DFT results

Formula; Space group; Theory; Remark; Mixing enthalpy with respect to P-4m2 Co2VSi3 and P-4m2 Ni2VSi3 [meV per atom]
CoNiVSi3; I212121; DFT (LDA); doubtful: it includes the strain energy of another functional's geometry; -43.54